First-principles data

- rhombohedral Sb2Te3 (0001)/rhombohedral Ge4As2Te7 (0001): r2SCAN+rVV10 ideal work of separation (W_sep) 0.35 J m⁻², shortest nearest-neighbour distance across the interface 3.87 Å, interface dipole Δ -0.07 eV
- tetragonal BiOF (001)/tetragonal CdZnTe2 (100) [zincblende (110)]: r2SCAN+rVV10 ideal work of separation (W_sep) 0.31 J m⁻², shortest nearest-neighbour distance across the interface 2.43 Å, interface dipole Δ -0.57 eV
- cubic LaPt2 (100)/cubic Cu3TaSe4 (100): r2SCAN+rVV10 (remark: this method failed a lab check: work of separation) ideal work of separation (W_sep) 1.34 J m⁻²
- orthorhombic ZrO2 (100)/rhombohedral Ga2O3 (01-12): r2SCAN+rVV10 ideal work of separation (W_sep) 2.44 J m⁻², shortest nearest-neighbour distance across the interface 1.92 Å, interface dipole Δ -0.03 eV
- orthorhombic VB (010)/rhombohedral SrNiF6 (11-20): r2SCAN+rVV10 (remark: this method failed a lab check: work of separation) ideal work of separation (W_sep) 4.92 J m⁻²
- Cu (111) on top of LiNbO3 (11−20): r2SCAN+rVV10 (remark: this method failed a lab check: a work of adhesion's change between two substrates) separation work 0.81 J m⁻², work of adhesion (capped at twice the metal surface energy) 0.81 J m⁻², wetting angle 124 °
- orthorhombic CaAg (010)/orthorhombic HfGe2 (001): r2SCAN+rVV10 ideal work of separation (W_sep) 1.45 J m⁻², shortest nearest-neighbour distance across the interface 2.73 Å, Φ(film) − Φ(substrate) -1.57 eV
- Be (0001) on top of TiSi (210): r2SCAN+rVV10 (remark: this method failed its lab check) separation work 2.63 J m⁻², work of adhesion (capped at twice the metal surface energy) 2.63 J m⁻², wetting angle 71 °
- tetragonal Sn (100)/hexagonal Cr2AlC (10-10): r2SCAN+rVV10 ideal work of separation (W_sep) 1.56 J m⁻², shortest nearest-neighbour distance across the interface 2.66 Å, Φ(film) − Φ(substrate) -0.36 eV
- Co(0001) on MgTiO3(0001) (ilmenite structure): r2SCAN+rVV10 (remark: this method failed a lab check: a work of adhesion's change between two substrates) separation work 0.85 J m⁻², work of adhesion (capped at twice the metal surface energy) 0.85 J m⁻², wetting angle 132 °
- hexagonal Ti2AlN (0001)/cubic FeCo (110): r2SCAN+rVV10 ideal work of separation (W_sep) 5.22 J m⁻², shortest nearest-neighbour distance across the interface 2.46 Å, Φ(film) − Φ(substrate) -0.13 eV
- cubic Pd (110)/orthorhombic Tl2BeF4 (001): r2SCAN+rVV10 (remark: this method failed a lab check: work of separation) ideal work of separation (W_sep) 1.11 J m⁻²
- tetragonal Sn (100)/orthorhombic CuSe2 (010): r2SCAN+rVV10 ideal work of separation (W_sep) 0.71 J m⁻², shortest nearest-neighbour distance across the interface 2.76 Å, Φ(film) − Φ(substrate) -1.15 eV
- cubic KZnF3 (100)/tetragonal AgIn5Se8 (001): r2SCAN+rVV10 ideal work of separation (W_sep) 0.52 J m⁻², shortest nearest-neighbour distance across the interface 2.36 Å, interface dipole Δ 0.77 eV
- Fm-3m PbF2(110) on Pbam PbZrO3(100): r2SCAN+rVV10 ideal work of separation (W_sep) 0.81 J m⁻², shortest nearest-neighbour distance across the interface 2.14 Å, interface dipole Δ -0.08 eV
- Sn (100) on top of Ni2Si (101): r2SCAN+rVV10 separation work 2.04 J m⁻², work of adhesion (capped at twice the metal surface energy) 1.19 J m⁻², wetting angle 0 °, interfacial distance 1.93 Å
- tetragonal TiAl (110)/tetragonal Cu2ZnSnSe4 (100): r2SCAN+rVV10 (remark: this method failed a lab check: work of separation) ideal work of separation (W_sep) 2.13 J m⁻²
- trigonal CaMg2Sb2 (0001)/tetragonal BaSrTi2O6 (110) [perovskite (100)]: r2SCAN+rVV10 ideal work of separation (W_sep) 1.37 J m⁻², shortest nearest-neighbour distance across the interface 2.05 Å, interface dipole Δ -0.02 eV
- monoclinic Ni3Sn4 (001)/monoclinic SrNb2O6 (011): r2SCAN+rVV10 (remark: this method failed a lab check: work of separation) ideal work of separation (W_sep) 0.71 J m⁻²
- orthorhombic ZrGe (010)/TiO2 (101) [I41/amd]: r2SCAN+rVV10 (remark: this method failed a lab check: work of separation) ideal work of separation (W_sep) 1.51 J m⁻²
- trigonal SrZn2P2 (0001)/cubic AlAs (111)A: r2SCAN+rVV10 ideal work of separation (W_sep) 1.23 J m⁻², shortest nearest-neighbour distance across the interface 2.51 Å, interface dipole Δ 0.07 eV
- Pmc21 AlGaN2(110) [wurtzite (10-10)] on I4/mcm RbN3(100): r2SCAN+rVV10 ideal work of separation (W_sep) 0.85 J m⁻², shortest nearest-neighbour distance across the interface 1.98 Å, interface dipole Δ 1.93 eV
- rhombohedral InGaZnO4 (11-20)/tetragonal PbTiO3 (100): r2SCAN+rVV10 ideal work of separation (W_sep) 1.84 J m⁻², shortest nearest-neighbour distance across the interface 1.99 Å, interface dipole Δ 0.13 eV
- cubic CoSi (110)/tetragonal Ba2ZnN2 (110): r2SCAN+rVV10 (remark: this method failed a lab check: work of separation) ideal work of separation (W_sep) 1.69 J m⁻²